Compound & Case & Functional & Remark & EB(Cr 2p3/2) + Φ(adsorbate-free surface) − EB(Cr 2p3/2 of Cr bonded to 6 C in gas-phase Cr(CO)6) [eV] & Initial-state Cr 2p3/2 binding energy shift (vs. Cr bound to 6 C in gaseous Cr(CO)6, work function of the adsorbate-free surface added) [eV] & Final-state (FS) term of the Cr 2p3/2 CLS (ref. Cr bound to 6 C in Cr(CO)6 gas, adsorbate-free surface WF added) [eV] \\
\hline
clean (0001) surface of ruthenium & Cr atom (bonded to 6 C, and to 3 Ru of the surface) of intact adsorbed Cr(CO)6, adsorbed at a surface density of 0.99 × 10¹⁴ per cm² & r²SCAN ΔSCF on r²SCAN+rVV10 geometries & not checked against measurements; at best metastable, as a reacted form is lower; less sure for a transition metal in a compound & -2.32 & 0.28 & -2.60 \\